Calculated properties

## amorphous InGaZnO4 of low density (4.75 g/cm³), In atom (neighbours O at 2.13, 2.15, 2.24 and 2.26 Å; H at 1.86 Å; nearest metal Zn at 3.11 Å; 1.86 Å from the defect) at interstitial H (charge -1; as H on metal; nearest metals In at 1.9 Å, Zn at 1.9 Å, In at 2.3 Å, Ga at 3.1 Å and In at 3.3 Å)
HSE06 ΔSCF on r2SCAN geometries results
remark: not checked against measurements; a learned potential made the glass; usually not the lowest form at this charge; includes a lasting rearrangement of the glass; without the cell's charged background, about 0.2 eV higher per unit of positive charge
XPS chemical shift ΔEb of the In 3d level relative to its mean in the defect-free film: 0.48 eV